DFT results

Within DFT (r2SCAN), MgCdZn$_{2}$O$_{4}$ (P$\bar{4}$2m) is found to have a directionally averaged hole effective mass (harmonic mean) of 0.674 m0.